DFT results

| formula | system | theory | remark | ε(0/-1) − E_VBM, GaN [eV] |
|---|---|---|---|---|
| V_O defect in the interface region of Al₂O₃ on GaN(0001) | interface 2 between GaN (N face, (000-1)) and amorphous Al₂O₃, 1.1 Å into the Al₂O₃, 3 Al nearest neighbours | TASK | one site in one model; one charge is only metastable; the glass itself may hold the carrier; the defect moves or rebonds away from this site; the same calculation in HSE06 missed its lab check | 3.39 |